Calculated properties

Ta2Mo3 (space group I4/mmm) was studied in DFT-r2SCAN (remark: metallic, and in good metals electrons carry most of the heat), where its electronic thermal conductivity by Wiedemann Franz at 300 K equals 130 W/(m K), its bulk over shear modulus equals 2.47, its longitudinal sound speed equals 5.39 km/s, its transverse sound speed equals 2.76 km/s, its mean sound speed equals 3.10 km/s, its Debye temperature equals 363 K and its minimum lattice thermal conductivity equals 0.94 W/(m K).
Within DFT-r2SCAN, RbHgZnF6 (space group C2/m) is found to have a mean Bader charge (Rb) of 0.94 e, a mean Bader charge (Hg) of 1.52 e, a mean Bader charge (Zn) of 1.62 e and a mean Bader charge (F) of -0.68 e.